Simulation summary

PBEsol run on MnCo2Al3 (P4/mmm) finished: electronic density of states near the Fermi level (within about 0.2 eV) = 0.502 states/eV per atom, spin polarisation near the Fermi level = -19.20 %, Voigt–Reuss–Hill shear modulus = 108.8 GPa, E_Hill = 270.4 GPa, stiffness matrix element C11 = 301.2 GPa, stiffness matrix element C12 = 116.3 GPa
r2SCAN+SOC run on tetragonal WNbVC3 (I4mm), under uniaxial strain of +1.5% in the [100] direction finished: electronic density of states near the Fermi level (within about 0.2 eV) = 0.463 states/eV per atom, strain energy = 3.309 meV atom⁻¹, uniaxial stress σ (positive in tension) = 6.895 GPa
r2SCAN run on cubic BiPtEr (F-43m) (remark: doubtful: the differences between the cells may be largely numerical noise or rounding) finished: electronic density of states near the Fermi level (within about 0.2 eV) = 2.413 states/eV per atom, average Fermi velocity = 0.367 10⁵ m/s, spin polarisation near the Fermi level = -96.58 %
HSE06 run on MgYZn2Al (I-4m2), on the lattice of MgYZn2In finished: electronic density of states near the Fermi level (within about 0.2 eV) = 0.443 states/eV per atom
WC run on trigonal In3Zn2 (P-3m1) finished: electronic density of states near the Fermi level (within about 0.2 eV) = 0.397 states/eV per atom
r2SCAN+SOC run on cubic AgTi3 (Pm-3n), (001) biaxial strain, ε = -2% finished: electronic density of states near the Fermi level (within about 0.2 eV) = 1.089 states/eV per atom, strain energy = 10.94 meV atom⁻¹, average in-plane stress (tensile positive) = -5.449 GPa
HSE06 run on cubic PbCo2Sc (Fm-3m) finished: electronic density of states near the Fermi level (within about 0.2 eV) = 0.469 states/eV per atom, spin polarisation near the Fermi level = -58.40 %, largest single-site spin moment (m_max) = 1.857 μ_B
r2SCAN+D3(BJ)-ATM run on tetragonal ZnRhV (P4/nmm), (001) biaxial strain, ε = -2% (remark: doubtful: the average over energy may be far from the value at the Fermi level itself, and can even change the other way) finished: electronic density of states near the Fermi level (within about 0.2 eV) = 0.598 states/eV per atom